First-principles data

| formula | space group | theory | volume [Å³ per atom] |
|---|---|---|---|
| tetragonal Cr1 Mn1 Mo1 O6 | P4_2nm | r2SCAN | 10.1 |
| orthorhombic B2 Ni1 Se1 Ta2 | Pmmn | r2SCAN+rVV10 | 12.7 |